Calculated properties

Crystal, Space group, Functional, Calculated E_gap [eV]
LiY4S5, I4/m, r²SCAN, 0.0